Compound; Theory; Remark; Lowest hopping diffusion barrier [eV]
a single S adatom on Cu(111); RPBE; the same calculation in r2SCAN+rVV10 missed its lab check on barriers; 0.172
single W adatom on Ru(0001) with Ta in a quarter of its top layer; r2SCAN+rVV10; "not checked against measurements; the added element's arrangement is assumed"; 1.722